Relaxed structures from a DFT study of interstitial O near the interface of amorphous HfO2 on amorphous Al2O3

They can include metastable forms and reference structures, such as a clean host or a free molecule. Learned potentials proposed many of the starting structures, and made any amorphous part.

A periodic cell (Al52Hf40O159, charge +1, net moment 1 μB), relaxed in r2SCAN:
251
Lattice="11 0 0 0 11 0 0 0 23.3476" pbc="T T T"
Al 3.309 7.154 0.008
O 0.752 4.509 0.142
Hf 0.054 6.546 0.227
Hf 1.187 9.485 0.343
Hf 4.686 2.299 0.438
O 9.668 3.076 0.506
O 3.755 5.443 0.523
O 2.414 0.153 0.55
O 7.129 7.253 0.632
Hf 8.167 1.841 0.813
Hf 4.512 9.986 0.958
O 10.076 8.236 1.145
Hf 8.079 8.935 1.083
O 1.754 7.59 1.158
O 4.422 7.819 1.321
O 8.597 10.979 1.484
O 7.482 4.963 1.582
O 0.973 1.916 1.682
Hf 5.357 5.81 1.834
O 6.319 9.823 1.772
O 4.399 1.162 2.015
O 5.064 3.755 1.959
O 10.198 5.658 2.026
Hf 0.062 3.757 2.13
O 0.908 9.809 2.375
O 7.068 1.759 2.647
O 3.465 9.929 2.661
Hf 2.329 0.693 2.757
O 1.657 4.367 3.003
Hf 2.904 7.989 3.048
Hf 10.682 8.25 3.142
O 8.427 9.003 3.164
Hf 8.421 5.248 3.322
O 3.917 6.273 3.327
Hf 7.376 10.867 3.347
O 9.533 3.467 3.523
O 6.59 6.441 3.494
Hf 5.255 2.608 3.652
O 1.215 7.107 3.671
O 3.45 1.793 4.144
O 9.397 6.938 4.201
O 7.072 3.965 4.347
O 8.934 0.532 4.5
O 1.228 0.816 4.456
O 4.467 4.194 4.596
Hf 2.552 5.159 4.562
Hf 7.427 7.928 4.732
O 6.306 9.739 4.693
Hf 8.365 2.49 5.033
O 3.16 8.515 4.962
O 10.749 9.107 4.96
O 6.412 1.562 5.179
Hf 10.725 0.052 5.477
O 1.859 3.505 5.552
Hf 5.676 5.54 5.585
O 7.703 6.057 5.778
O 5.704 7.57 5.832
O 1.242 6.04 6.011
Hf 4.607 9.268 5.987
O 4.143 0.252 6.105
Hf 2.575 1.61 6.078
O 9.979 5.065 6.149
Hf 10.41 7.17 6.122
O 10.258 2.056 6.18
O 8.529 8.625 6.233
O 3.752 5.85 6.4
O 1.386 10.982 6.848
O 8.055 3.12 6.913
O 4.287 2.797 7.005
Hf 0.578 4.105 6.989
Hf 5.631 1.235 7.159
O 0.823 8.192 7.302
O 9.876 10.594 7.421
O 6.196 4.966 7.48
Hf 8.342 5.065 7.483
Hf 2.484 6.925 7.545
O 7.688 0.767 7.554
Hf 7.891 9.789 7.668
O 5.833 10.089 7.713
O 1.568 2.416 7.824
O 3.649 8.661 7.818
O 9.466 6.92 7.892
Hf 9.399 1.765 8.074
O 10.033 3.764 8.415
O 1.435 5.335 8.37
Hf 0.619 9.912 8.362
Hf 4.795 4.021 8.579
O 3.821 0.78 8.684
O 5.943 2.367 8.928
O 3.91 5.969 9.215
Hf 4.237 9.924 9.341
O 0.002 0.798 9.376
O 6.599 7.281 9.441
O 8.469 9.361 9.491
Hf 2.17 1.672 9.608
O 8.309 5.362 9.55
O 3.123 3.546 9.686
O 2.107 10.309 9.77
Hf 9.176 7.252 9.892
O 1.866 7.398 9.855
O 8.866 2.128 10.01
O 5.985 8.495 10.008
O 10.965 8.561 9.96
Hf 2.084 5.25 10.27
O 0.76 3.749 10.53
Hf 9.563 4.016 10.524
O 5.8 10.88 10.512
O 5.561 4.053 10.797
Hf 4.789 6.956 10.774
Hf 5.578 1.893 10.868
O 10.432 6.017 10.983
O 3.706 8.712 11.006
O 3.7 1.534 11.236
Hf 7.353 9.735 11.209
Hf 10.207 0.874 11.299
Hf 1.522 8.905 11.377
O 1.277 1.446 11.597
O 8.412 7.959 11.619
O 8.24 0.386 11.834
O 3.244 6.039 11.871
O 10.179 2.709 12.147
O 8.254 4.377 12.073
Al 6.529 4.675 12.112
O 6.226 6.451 12.105
O 10.96 10.117 12.087
Al 0.886 3.185 12.224
Al 2.744 1.222 12.727
O 6.442 2.14 12.697
Al 10.734 6.273 12.733
O 1.118 7.442 12.791
O 0.708 4.809 13.035
Al 7.508 7.342 13.048
O 6.808 9.123 13.059
O 2.145 10.428 13.16
O 2.266 2.927 13.345
Al 8.128 1.391 13.384
O 4.247 0.647 13.633
O 9.088 6.308 13.565
Al 2.777 6.615 13.562
O 9.822 0.731 13.71
O 6.601 4.566 13.902
O 3.562 8.209 13.949
Al 0.334 10.67 13.869
Al 8.39 4.551 14.01
Al 5.601 1.582 14.191
O 8.649 2.822 14.346
Al 3.585 10.019 14.257
O 4.388 5.868 14.416
O 7.001 0.523 14.542
Al 1.551 4.116 14.66
Al 6.823 9.762 14.716
O 0.898 1.202 14.848
O 6.765 7.289 14.772
Al 10.252 2.123 14.922
O 1.982 5.862 15.036
Al 4.901 7.534 14.995
Al 5.377 4.621 15.142
O 10.84 9.632 15.206
O 10.851 3.838 15.296
O 5.167 9.503 15.308
O 5.192 2.811 15.405
O 8.229 9.195 15.624
O 8.438 5.209 15.811
O 3.065 10.812 15.764
Al 8.21 7.316 15.923
Al 2.204 1.353 16.03
O 2.402 3.206 15.975
O 9.984 7.087 16.214
O 9.694 1.221 16.344
Al 10.26 5.194 16.428
Al 9.341 10.422 16.36
Al 0.071 8.453 16.504
O 4.3 7.325 16.654
Al 2.311 6.272 16.788
O 5.857 4.904 16.879
Al 4.336 10.307 17.001
O 1.639 7.926 17.145
Al 5.515 2.391 17.167
O 5.318 0.715 17.335
O 7.257 2.851 17.349
Al 7.642 4.66 17.33
O 0.754 5.502 17.324
O 7.354 7.184 17.497
Al 8.532 1.665 17.565
O 10.36 9.693 17.633
O 8.023 10.987 17.599
O 2.508 1.557 17.735
Al 2.549 3.398 17.769
Al 5.601 7.619 17.804
O 9.614 4.383 17.935
O 3.21 5.175 17.883
O 5.518 9.335 18.019
O 2.955 10.078 18.194
O 4.423 3.165 18.415
Al 4.916 4.98 18.457
Al 2.119 8.662 18.686
Al 6.86 10.273 18.683
O 1.184 3.543 18.939
Al 0.181 5.043 19.007
O 9.132 2.068 19.141
O 7.629 5.132 19.065
Al 2.692 0.515 19.245
O 5.318 6.587 19.173
Al 10.7 10.383 19.237
Al 8.007 6.992 19.272
O 0.862 0.644 19.538
O 9.726 6.904 19.503
O 7.644 8.886 19.506
Al 8.835 3.856 19.592
O 0.69 8.998 19.681
O 1.127 6.266 19.939
O 3.072 7.925 19.937
O 6.707 0.448 20.088
Al 1.007 2.312 20.197
O 2.76 1.996 20.287
O 5.37 4.443 20.271
Al 3.989 3.214 20.383
Al 0.011 7.562 20.449
O 9.459 10.797 20.395
Al 8.271 1.293 20.539
O 10.291 4.241 20.539
O 3.791 10.652 20.53
Al 2.696 6.314 20.767
O 7.865 3.065 20.888
Al 5.726 6.102 20.985
O 7.266 6.995 21.002
O 2.991 4.535 21.112
Al 3.985 8.9 21.139
Al 7.25 8.737 21.213
Al 5.288 0.324 21.256
O 5.081 2.255 21.42
O 5.666 9.39 21.56
Al 6.395 3.502 21.652
O 4.326 6.974 21.717
O 0.477 2.408 21.907
Al 9.547 10.636 22.14
O 0.077 8.089 22.164
O 8.47 1.012 22.319
Al 10.376 3.868 22.34
O 6.387 5.111 22.422
O 1.939 6.344 22.413
O 8.401 9.31 22.436
O 9.444 5.54 22.72
O 3.112 8.969 22.775
Al 2.505 4.561 22.888
O 0.08 10.957 22.901
O 5.157 0.411 23.036
O 2.817 2.797 23.228
Al 1.34 1.542 23.285
O 6.622 2.733 23.312
Al 7.781 5.732 23.328

A periodic cell (Al52Hf40O159, charge +2), relaxed in r2SCAN:
251
Lattice="11 0 0 0 11 0 0 0 23.3476" pbc="T T T"
Al 3.319 7.156 0.014
O 0.764 4.511 0.147
Hf 0.069 6.55 0.235
Hf 1.204 9.493 0.348
Hf 4.699 2.303 0.443
O 2.43 0.163 0.542
O 9.676 3.084 0.508
O 3.765 5.45 0.533
O 7.137 7.267 0.611
Hf 8.18 1.844 0.814
Hf 4.538 9.986 0.952
Hf 8.103 8.935 1.094
O 1.766 7.596 1.171
O 10.093 8.235 1.164
O 4.44 7.816 1.323
O 8.603 10.979 1.48
O 7.494 4.986 1.576
O 0.983 1.923 1.672
Hf 5.385 5.821 1.818
O 6.331 9.812 1.801
O 4.426 1.168 2.02
O 5.081 3.767 1.958
O 10.216 5.666 2.033
Hf 0.071 3.755 2.13
O 0.927 9.816 2.383
O 3.48 9.937 2.637
Hf 2.335 0.697 2.745
O 7.096 1.771 2.658
O 1.66 4.373 3.012
Hf 2.95 7.998 3.046
Hf 10.727 8.241 3.155
O 8.457 9.016 3.176
Hf 8.434 5.264 3.32
Hf 7.386 10.874 3.345
O 3.974 6.287 3.37
O 9.529 3.475 3.51
O 6.617 6.494 3.468
Hf 5.256 2.62 3.651
O 1.271 7.091 3.69
O 3.444 1.805 4.127
O 9.436 6.945 4.21
O 7.055 3.983 4.311
O 1.214 0.857 4.423
O 8.943 0.545 4.499
O 4.42 4.187 4.605
Hf 2.518 5.213 4.573
Hf 7.46 7.949 4.73
O 6.404 9.781 4.784
O 3.179 8.58 4.933
Hf 8.351 2.498 5.001
O 10.769 9.113 4.97
O 6.402 1.593 5.176
Hf 10.736 0.078 5.455
Hf 5.619 5.592 5.496
O 1.845 3.545 5.563
O 7.693 6.054 5.708
O 5.729 7.61 5.823
Hf 4.602 9.285 6.022
O 4.142 0.269 6.089
Hf 2.59 1.645 6.052
O 9.956 5.049 6.112
O 1.201 6.063 6.051
Hf 10.404 7.173 6.146
O 10.268 2.083 6.184
O 8.583 8.511 6.306
O 3.722 5.94 6.362
O 1.407 0.029 6.809
O 8.068 3.138 6.883
O 4.254 2.8 7.005
Hf 0.561 4.116 7.005
Hf 5.614 1.241 7.176
O 6.144 4.945 7.338
O 0.798 8.21 7.344
Hf 8.284 5.072 7.372
O 9.879 10.621 7.401
O 7.687 0.81 7.518
Hf 2.461 6.957 7.598
Hf 7.879 9.832 7.583
O 5.839 10.105 7.704
O 1.569 2.421 7.832
O 3.634 8.689 7.823
O 9.573 6.73 7.999
Hf 9.391 1.783 8.065
Hf 0.664 9.986 8.343
O 1.54 5.27 8.358
O 10.011 3.809 8.456
Hf 4.843 4.041 8.581
O 3.876 0.781 8.691
O 5.978 2.4 8.908
O 4.085 5.946 9.277
O 0.01 0.817 9.363
O 7.558 6.288 9.422
O 8.364 9.309 9.389
Hf 4.29 9.893 9.4
O 7.927 4.943 9.5
Hf 2.225 1.645 9.616
O 3.17 3.512 9.662
O 2.142 10.333 9.762
O 1.98 7.289 9.857
Hf 9.449 7.498 9.906
O 10.951 8.801 9.947
O 8.852 2.119 10.001
O 5.832 8.466 10.02
Hf 2.185 5.246 10.268
O 5.818 10.955 10.455
O 0.779 3.82 10.578
Hf 9.609 3.943 10.578
O 5.565 4.031 10.81
Hf 5.579 1.918 10.86
Hf 4.702 7.051 10.862
O 10.316 6.016 10.975
O 3.631 8.797 11.14
Hf 7.228 9.65 11.117
Hf 10.206 0.791 11.293
O 3.706 1.534 11.256
Hf 1.531 8.883 11.354
O 1.287 1.444 11.586
O 8.444 7.98 11.583
O 8.248 0.281 11.795
O 3.225 6.002 11.951
O 6.241 6.454 12.047
O 10.18 2.657 12.106
O 8.259 4.382 12.065
Al 6.527 4.681 12.102
O 10.991 10.099 12.128
Al 0.889 3.167 12.232
Al 2.744 1.212 12.736
O 6.462 2.107 12.683
Al 10.693 6.25 12.736
O 1.081 7.41 12.768
Al 7.517 7.345 13.011
O 6.764 9.09 13.017
O 0.608 4.767 13.085
O 2.144 10.438 13.19
Al 8.128 1.335 13.339
O 2.251 2.924 13.361
O 9.053 6.314 13.569
Al 2.738 6.614 13.595
O 4.247 0.644 13.65
O 9.827 0.719 13.695
O 6.586 4.567 13.886
Al 0.344 10.659 13.886
Al 8.376 4.538 14.009
O 3.532 8.196 13.981
Al 5.619 1.564 14.184
O 8.648 2.803 14.3
Al 3.578 10.016 14.266
O 4.372 5.861 14.448
O 7.009 0.489 14.523
Al 1.522 4.094 14.679
Al 6.816 9.728 14.68
O 6.753 7.286 14.753
O 0.883 1.198 14.87
Al 10.231 2.102 14.925
Al 4.893 7.531 15.005
Al 5.369 4.605 15.139
O 1.956 5.845 15.051
O 10.834 9.623 15.219
O 10.836 3.807 15.348
O 5.164 9.491 15.308
O 5.206 2.799 15.398
O 8.223 9.176 15.602
O 8.43 5.186 15.807
O 3.061 10.803 15.78
Al 8.203 7.307 15.901
Al 2.198 1.346 16.038
O 2.402 3.201 15.987
O 9.977 7.071 16.211
O 9.664 1.201 16.336
Al 10.25 5.188 16.433
Al 9.327 10.402 16.353
Al 0.06 8.443 16.512
O 4.295 7.319 16.669
Al 2.31 6.269 16.796
O 5.847 4.893 16.879
Al 4.344 10.298 17.001
Al 5.508 2.389 17.164
O 1.632 7.918 17.154
O 5.3 0.718 17.339
Al 7.623 4.646 17.32
O 0.742 5.508 17.341
O 7.251 2.842 17.355
O 7.36 7.172 17.491
Al 8.514 1.64 17.566
O 10.341 9.678 17.639
O 8.008 10.965 17.598
O 2.499 1.552 17.747
Al 2.546 3.394 17.779
Al 5.608 7.614 17.806
O 3.2 5.175 17.894
O 9.605 4.388 17.951
O 5.524 9.329 18.027
O 2.965 10.07 18.204
O 4.415 3.164 18.417
Al 4.905 4.978 18.456
Al 2.121 8.654 18.691
Al 6.87 10.251 18.699
O 1.175 3.551 18.943
Al 0.168 5.064 19.034
O 9.136 2.052 19.134
O 7.644 5.125 19.058
O 5.331 6.579 19.174
Al 10.697 10.377 19.235
Al 2.693 0.512 19.252
Al 8.023 6.996 19.269
O 0.862 0.64 19.539
O 9.746 6.875 19.502
O 7.661 8.869 19.516
Al 8.84 3.831 19.596
O 0.69 8.995 19.682
O 3.083 7.924 19.94
O 1.137 6.268 19.955
O 6.715 0.437 20.09
Al 0.998 2.309 20.197
O 2.756 2.002 20.284
O 5.388 4.439 20.264
Al 3.998 3.212 20.385
O 9.463 10.789 20.399
Al 8.277 1.281 20.541
O 10.289 4.235 20.545
Al 0.018 7.562 20.461
O 3.793 10.656 20.536
Al 2.709 6.316 20.775
O 7.863 3.053 20.881
Al 5.734 6.097 20.989
O 7.283 6.979 21.003
O 3.012 4.54 21.115
Al 3.994 8.896 21.143
Al 7.263 8.723 21.229
Al 5.301 0.324 21.257
O 5.087 2.251 21.419
O 5.676 9.386 21.555
Al 6.402 3.496 21.657
O 4.338 6.974 21.72
O 0.483 2.411 21.907
Al 9.558 10.635 22.145
O 0.085 8.092 22.172
O 8.482 1.013 22.321
Al 10.387 3.872 22.348
O 6.391 5.108 22.426
O 1.952 6.347 22.421
O 8.414 9.307 22.445
O 9.46 5.546 22.72
O 3.127 8.969 22.78
Al 2.518 4.564 22.895
O 0.093 10.957 22.903
O 5.182 0.412 23.038
O 2.831 2.801 23.226
Al 1.353 1.547 23.279
O 6.633 2.734 23.314
Al 7.793 5.744 23.314

A periodic cell (Al52Hf40O159, charge +2), relaxed in r2SCAN:
251
Lattice="11 0 0 0 11 0 0 0 23.3476" pbc="T T T"
Al 3.307 7.153 0.012
O 0.75 4.506 0.141
Hf 0.059 6.544 0.215
Hf 4.686 2.296 0.433
Hf 1.186 9.477 0.35
O 9.668 3.077 0.506
O 3.755 5.442 0.53
O 2.418 0.145 0.571
O 7.123 7.25 0.634
Hf 8.172 1.837 0.81
Hf 4.511 9.986 0.963
O 10.091 8.239 1.143
Hf 8.089 8.926 1.079
O 1.756 7.584 1.167
O 4.42 7.82 1.328
O 8.597 10.972 1.486
O 7.492 4.967 1.579
O 0.965 1.903 1.686
Hf 5.369 5.808 1.816
O 6.324 9.819 1.766
O 4.411 1.164 2.021
O 5.076 3.753 1.954
O 10.214 5.674 2.039
Hf 0.064 3.75 2.113
O 0.93 9.785 2.395
O 7.096 1.762 2.668
O 3.49 9.93 2.694
Hf 2.332 0.684 2.76
O 1.675 4.336 2.977
Hf 2.925 7.989 3.054
Hf 10.708 8.198 3.132
O 8.43 8.987 3.162
Hf 8.43 5.246 3.317
O 3.944 6.273 3.336
Hf 7.379 10.852 3.326
O 9.537 3.465 3.514
O 6.598 6.439 3.501
Hf 5.26 2.603 3.64
O 1.253 7.066 3.664
O 3.454 1.787 4.148
O 9.407 6.932 4.215
O 7.073 3.964 4.346
O 8.941 0.511 4.492
O 1.234 0.807 4.465
Hf 2.542 5.159 4.522
O 4.461 4.18 4.584
Hf 7.434 7.927 4.732
O 6.306 9.73 4.681
Hf 8.371 2.474 5.002
O 3.159 8.473 5.002
O 10.765 9.078 4.953
O 6.418 1.557 5.189
Hf 10.719 0.029 5.45
Hf 5.679 5.539 5.537
O 1.854 3.516 5.554
O 7.712 6.05 5.772
O 5.711 7.568 5.84
O 1.233 6.048 5.99
Hf 4.626 9.276 5.974
O 4.155 0.258 6.125
Hf 2.588 1.63 6.067
Hf 10.388 7.171 6.138
O 10.26 2.035 6.164
O 9.983 5.055 6.151
O 8.537 8.617 6.25
O 3.754 5.831 6.371
O 1.425 10.979 6.847
O 8.055 3.089 6.897
O 4.288 2.795 7.01
Hf 0.587 4.126 6.995
Hf 5.656 1.239 7.153
O 0.802 8.197 7.316
O 6.179 4.967 7.449
Hf 2.509 6.941 7.449
O 9.909 10.585 7.414
Hf 8.327 5.027 7.452
O 7.707 0.744 7.595
Hf 7.925 9.769 7.703
O 5.853 10.073 7.713
O 1.568 2.424 7.831
O 3.625 8.685 7.814
O 9.45 6.886 7.921
Hf 9.424 1.753 8.054
Hf 0.689 9.948 8.327
O 10.034 3.758 8.412
O 1.413 5.417 8.368
Hf 4.795 4.033 8.563
O 3.84 0.798 8.715
O 5.953 2.396 8.918
O 3.82 6.067 9.202
Hf 4.254 9.936 9.33
O 0.024 0.781 9.379
O 8.231 5.285 9.534
O 6.669 7.253 9.459
O 8.581 9.315 9.514
Hf 2.173 1.69 9.622
O 3.109 3.596 9.674
O 2.124 10.324 9.801
Hf 9.03 7.13 9.894
O 1.519 7.573 9.923
O 8.885 2.095 10.004
O 0.226 8.318 9.987
O 6.037 8.47 10.005
Hf 2.044 5.255 10.251
O 0.769 3.728 10.514
Hf 9.546 3.982 10.525
O 5.823 10.873 10.508
O 5.532 4.076 10.787
Hf 4.785 6.956 10.775
Hf 5.583 1.895 10.853
O 10.373 5.975 10.97
O 3.735 8.709 10.986
O 3.703 1.575 11.244
Hf 7.387 9.729 11.215
Hf 10.212 0.887 11.302
Hf 1.616 8.996 11.543
O 1.281 1.454 11.616
O 8.437 7.957 11.641
O 8.25 0.388 11.835
O 3.197 6.093 11.836
O 10.183 2.726 12.143
O 8.234 4.361 12.06
Al 6.513 4.668 12.112
O 6.229 6.451 12.099
O 10.967 10.12 12.076
Al 0.889 3.203 12.228
Al 2.754 1.264 12.742
O 6.435 2.148 12.683
Al 10.713 6.281 12.717
O 1.088 7.466 12.813
O 0.722 4.836 13.011
O 6.812 9.129 13.049
Al 7.505 7.339 13.057
O 2.154 10.434 13.165
Al 8.122 1.399 13.38
O 2.268 2.953 13.351
O 4.238 0.664 13.642
O 9.078 6.294 13.557
Al 2.764 6.612 13.566
O 9.826 0.75 13.694
O 6.592 4.575 13.899
O 3.545 8.223 13.925
Al 0.316 10.693 13.89
Al 8.38 4.555 14.013
Al 5.599 1.598 14.193
O 8.642 2.827 14.339
Al 3.6 10.032 14.276
O 4.38 5.883 14.39
O 6.996 0.53 14.529
Al 1.55 4.125 14.671
Al 6.82 9.77 14.71
O 0.898 1.212 14.845
O 6.758 7.295 14.769
Al 10.245 2.136 14.925
O 1.979 5.866 15.041
Al 4.893 7.547 14.986
Al 5.367 4.638 15.139
O 10.832 9.638 15.205
O 10.843 3.852 15.278
O 5.16 9.506 15.289
O 5.181 2.832 15.393
O 8.221 9.201 15.621
O 8.429 5.215 15.808
O 3.048 10.808 15.77
Al 8.202 7.322 15.93
Al 2.197 1.356 16.043
O 2.392 3.208 15.982
O 9.977 7.094 16.207
O 9.678 1.223 16.334
Al 10.249 5.202 16.428
Al 9.328 10.424 16.37
Al 0.066 8.458 16.506
O 4.302 7.335 16.645
Al 2.297 6.275 16.796
O 5.848 4.912 16.876
Al 4.327 10.318 17.013
O 1.635 7.931 17.146
Al 5.504 2.408 17.157
O 5.3 0.734 17.29
O 7.248 2.856 17.338
Al 7.635 4.661 17.329
O 0.743 5.506 17.323
O 7.349 7.188 17.5
Al 8.518 1.667 17.563
O 10.355 9.698 17.633
O 8.015 10.987 17.602
O 2.501 1.559 17.744
Al 2.545 3.401 17.778
Al 5.597 7.626 17.805
O 9.604 4.381 17.928
O 3.205 5.183 17.885
O 5.523 9.347 18.014
O 2.954 10.081 18.202
O 4.417 3.172 18.416
Al 4.912 4.987 18.459
Al 2.116 8.663 18.69
Al 6.874 10.258 18.699
O 1.179 3.548 18.941
Al 0.171 5.048 19.009
O 9.121 2.068 19.137
O 7.622 5.129 19.064
O 5.316 6.594 19.176
Al 10.699 10.386 19.238
Al 2.687 0.517 19.256
Al 8.004 6.981 19.277
O 0.859 0.647 19.545
O 9.726 6.89 19.499
O 7.646 8.871 19.516
Al 8.829 3.853 19.591
O 0.683 8.998 19.679
O 1.126 6.265 19.941
O 3.069 7.926 19.942
O 6.705 0.444 20.089
Al 1.004 2.317 20.199
O 2.758 2 20.291
O 5.37 4.445 20.273
Al 3.989 3.216 20.386
Al 0.007 7.56 20.445
O 9.454 10.796 20.392
Al 8.269 1.292 20.54
O 10.286 4.238 20.537
O 3.787 10.652 20.538
Al 2.693 6.313 20.769
O 7.866 3.066 20.895
Al 5.72 6.101 20.991
O 7.268 6.982 21.015
O 2.993 4.536 21.118
Al 3.982 8.899 21.144
Al 7.25 8.726 21.224
Al 5.288 0.321 21.258
O 5.08 2.255 21.426
O 5.666 9.386 21.562
Al 6.394 3.501 21.656
O 4.323 6.975 21.724
O 0.474 2.405 21.91
Al 9.553 10.632 22.136
O 0.078 8.086 22.161
O 8.475 1.007 22.321
Al 10.373 3.864 22.335
O 6.373 5.107 22.436
O 1.939 6.342 22.418
O 8.408 9.303 22.437
O 9.446 5.538 22.721
O 3.109 8.969 22.783
Al 2.506 4.557 22.891
O 0.086 10.953 22.904
O 5.153 0.407 23.039
O 2.813 2.791 23.235
Al 1.337 1.533 23.286
O 6.626 2.727 23.317
Al 7.78 5.735 23.318
